Crystal & Space group & Case & Theory & Remark & Magnetic moment [Bohr magnetons per atom] \\
\hline
KFeO₃ & Pm3̄m & parallel spin alignment & HSE06 & - & 0.88 \\
V₃Fe & Pm3̄n & constrained to the V₃Rh lattice & r2SCAN & - & 0.12 \\
Hf₂CoAl₃ & P6₃/mmc & - & rSCAN & - & 0.29 \\
RbMnBiCl₆ & P312 & constrained to the CsMnBiCl₆ lattice & PBEsol & - & 0.56 \\
CoAu₂In₂ & P3m1 & - & PBEsol & - & 0.19 \\
BaMnSb₂ & P4/nmm & constrained to the SrMnSb₂ lattice & LDA & - & 0.00 \\
LiFeS₂ & I4̄2d & - & AK13 & - & 0.00 \\
BaFeMnP2 & I-4m2 & - & HSE06 & - & 0.80 \\
MnPt₆In & P4/mmm & - & r2SCAN & - & 0.57 \\
Np₂Te₅ & P4₂/nmc & ε = +1.5% along [110], all other strain components zero & PBEsol & doubtful: the k-mesh, or the interpolation on it, may be too coarse & 0.92 \\
FeCo5Ga2 & I4/mmm & +1% uniaxial strain along [100] & PBEsol & - & 1.14 \\
Na2UF6 & P321 & - & HISS & - & 0.22 \\
Cr2Cu5Ni & I4/mmm & - & PBEsol & - & 1.06 \\
MoCoPt2 & Pmm2 & spins up-down-up-down & WC & - & 0.00 \\
Pu₂Rh₂In & P4/mbm & under +1.5% shear between [110] and [001] & PBEsol+D3(BJ) & - & 1.96 \\
CsCrSO₆ & P312 & magnetic ordering: 120° spiral & PBEsol+U & - & 0.00 \\
double perovskite La₂ZnIrO₆ & - & at a pressure of 7.5 GPa & OFR2 & - & 0.10 \\
CuCoRhF6 & P312 & spins up-up-down & PBEsol & - & 0.11 \\
Ti₂ZrMoS₈ & P2/m & uniaxial [100] strain of -2.25% & rVV10 & - & 0.05 \\
La2FeTe & R-3m & - & HSE06 & - & 0.12 \\
FeCo₃ & Pmmn & - & PBEsol & doubtful: the run may have ended in a false, metastable or unconverged electronic or spin state & 0.96 \\
Ru₃Ag₂Ni₇ & P3m1 & - & r2SCAN & - & 0.28 \\
PrCO & C2/m & constrained to the LaCO lattice & PBEsol & - & 0.67 \\
MnFePt₂Ni₄ & P4̄m2 & - & r2SCAN & - & 1.31 \\